Computed values

- LaYO3 [P-3m1]: AM05 directionally averaged hole effective mass (harmonic mean) 8.176 m₀
- GaAlSb2 [Cm]: PBEsol directionally averaged hole effective mass (harmonic mean) 0.101 m₀
- ZnPb2O3 [C2/m, monoclinic], with the lattice vectors of Sn2ZnO3: WC (remark: doubtful) directionally averaged hole effective mass (harmonic mean) 0.931 m₀
- Na3HF2 [C2/m, monoclinic], +1.6% uniaxial deformation along [100]: rev-vdW-DF2 (remark: doubtful) directionally averaged hole effective mass (harmonic mean) 3.146 m₀